RuMo2Si6 (P-3m1, no. 164) | DFT-PBEsol | density of states within about 0.2 eV of the Fermi level: 0.532 states/eV per atom